Calculated properties

When MnIr2Si [Fm-3m, No. 225] is calculated with OFR2, the density of states within about 0.2 eV of the Fermi energy is 0.340 states/eV per atom, the Fermi-surface average of vF is 4.266 10⁵ m/s, the spin polarization near the Fermi level is 73.80 % and the largest single-site spin moment (m_max) is 3.687 Bohr magnetons.